We ran r2SCAN-D4//ωB97X-D3(BJ) on the gas-phase ion-pair formation e⁻ + SiEt2Cl → SiEtCl⁻ + C2H5⁺ + e⁻ (remark: not checked against measurements) and found that its thermochemical threshold energy at 0 K is 9.51 eV.
We ran ωB97X-D3(BJ) on gaseous SiMe2Et (name: ethyldimethylsilicon) and found that its shortest Si-C distance (center to ligand) is 1.881 Å, its longest Si-C distance (center to ligand) is 1.886 Å and its C-Si-C angle is 110 degrees.
We ran scalar-relativistic r2SCAN on an isolated neutral Co–Cu atom pair (spin treatment: unrestricted, state: lowest found) and found that its net number of unpaired spins (0.25 Å apart) is 4, its net number of unpaired spins (0.3 Å apart) is 0.00, its net number of unpaired spins (0.35 Å apart) is 0.00, its net number of unpaired spins (0.4 Å apart) is 2, its net number of unpaired spins (0.45 Å apart) is 0.00 and its net number of unpaired spins (0.5 Å apart) is 2.
When the reaction MoOCl4(g) + 3 SiH4(g) → Mo(s) + 2 SiCl2(g) + SiH3OH(g) + 4 H2(g) is calculated with RPBE//rev-vdW-DF2 (remark: this method missed its lab check, putting depositions too far uphill), the electronic reaction energy is 0.01 eV, the reaction free energy with each gas at 1 bar (200 °C) is -2.06 eV, the reaction free energy with each gas at 1 bar (300 °C) is -2.48 eV and the reaction free energy with each gas at 1 bar (400 °C) is -2.89 eV.
We ran LAK on r2SCAN geometries on P-substituted SiGe (F-43m, 0.926% P occupancy on the Ge site, 2.2×10²⁰ cm⁻³) (ordered alloy, neutral dopants in a periodic supercell, undoped r2SCAN lattice parameters, without SOC) (remark: not checked against measurements) and found that its Fermi level above the conduction band edge (undoped host with as many electrons in jellium) is 0.103 eV.
We ran r2SCAN+rVV10 on one HF molecule in Si4O5N2 (amorphous) (in the ring of 6 Si, 1 N and 5 O forming one cell's limiting constriction, whose centre lies 2.11 Å from the nearest atom of the undistorted network, shortest contact 1.55 Å for H···O) (remark: a learned potential made the glass; for the intact gas, which may also react with the glass) and found that its length of the hop over the barrier is 4.0 Å, its largest net move of an atom of the glass in the hop over the barrier is 0.1 Å, its barrier of that single hop from its shallower side (at coarser settings) is 0.82 eV and its barrier of that single hop from its deeper side (at coarser settings) is 0.86 eV.
We ran r2SCAN+rVV10 on a Zr atom (in C4H14N3Zr; bonded to 3 N, and to 2 O of the surface) of the adsorbed product of the step O-Zr(NMe2)3* + NH3 → O-Zr(NH2)(NMe2)2* + HNMe2 (earlier: Zr(NMe2)4 binds at O-H and loses NMe2 as HNMe2) on OH-terminated α-cristobalite SiO2(101) bearing 4.9 single Si–OH groups per square nanometer (adsorbate coverage of 0.61 per nm²) (remark: the product may have lower forms) and found that its shortest bond length Zr-N is 2.03 Å, its longest bond length Zr-N is 2.13 Å, its shortest bond length Zr-O (to the surface) is 2.00 Å, its longest bond length Zr-O (to the surface) is 2.56 Å and its height above the adsorbate-free surface's top heavy atom is 1.4 Å.
We ran HISS on Sn on Ga's site with added H near the interface of amorphous Al2O3 on amorphous InGaZnO4 (2.5 Å into the amorphous InGaZnO4 from interface 1) (remark: one site in one model; includes a wider rearrangement of the stack; not checked against measurements) and found that its passivation reaction energy (negative if exothermic) exchanging atoms with H2 molecules (Fermi level at mid-gap of amorphous InGaZnO4) is -2.16 eV.
When the gas-phase dissociative ionization e⁻ + SiH3(NMe2) → SiH3 + NMe2⁺ + 2 e⁻ is calculated with PBE0-D3(BJ)//ωB97X-D3(BJ) (remark: not checked against measurements; a ground state's spin is unsure; the ion is taken intact, though it has a lower isomer), the thermochemical threshold energy at 0 K is 12.28 eV.
When a Zn atom (bonded to 4 O and 1 H; to 4 O without the defect; 1.79 Å from the defect) at interstitial H (charge -1; as H on metal; nearest metals Zn at 1.7 Å, Zn at 1.8 Å, In at 2.2 Å, Zn at 2.5 Å and In at 3.2 Å) in a-InGaZnO4 is calculated with r2SCAN (remark: such values missed their lab check; a learned potential made the glass; usually not the lowest form at this charge), the quadrupole coupling C_Q of ⁶⁷Zn is 11.9 MHz and the field-gradient asymmetry η is 0.80.
When silicon at the coincidence-lattice interface of ruthenium (0001) with the nitrogen-terminated (111) face of TiN (one solute atom per 1.01 nm², with TiN strained 0.3% and 0.3% to fit a 16:13 surface-cell match at 13.9° rotation) is calculated with PBEsol (remark: the same calculation in r2SCAN missed its lab check; an idealized interface, with no sites tried inside the TiN), the Rice-Wang change in the work of separation per solute atom (negative if embrittling) (solute on the TiN fracture surface) is -1.00 eV.
We ran a collision-limit estimate on r2SCAN-D4//PBE0-D3(BJ) on the gas-phase reaction SnCl2(thf) → SnCl2 + THF (thf: tetrahydrofuran) (remark: not checked against measurements) and found that its log10 of an upper bound on the high-pressure rate constant in s⁻¹ (200 °C) is 9.2, its log10 of an upper bound on the high-pressure rate constant in s⁻¹ (300 °C) is 10.8 and its log10 of an upper bound on the high-pressure rate constant in s⁻¹ (400 °C) is 11.9.